First-principles data

| formula | case | functional | remark | E(-1/-2) − E$_{V}$, with E$_{V}$ of amorphous Al$_{2}$O$_{3}$ [eV] |
|---|---|---|---|---|
| interstitial O near the a-Al$_{2}$O$_{3}$/a-SiO$_{2}$ interface | 3.4 Å from interface 1 on the a-Al$_{2}$O$_{3}$ side, q = +1: 1 O + 1 Si neighbours, q = -2: 2 Si neighbours | HISS | one site in one model; a metastable level in HSE06; includes a wider rearrangement of the stack; the defect moves or rebonds away from this site; not converged with the cell's size; an unsure charge correction; its depth differs with its charge; the same calculation in HSE06 missed its lab check | 0.82 |